Q: What does PBEsol give for As4Ba2CrNi2W (space group #21) (2 + 2 superlattice)?
A: The average bond length from W to its 4 closest atoms is 2.438 Å.

Q: What does r2SCAN give for Ca2MoO8W (space group #13) (2 + 2 superlattice)?
A: The average bond length from W to its 4 closest atoms is 1.798 Å and the average bond length from Mo to its 4 closest atoms is 1.781 Å.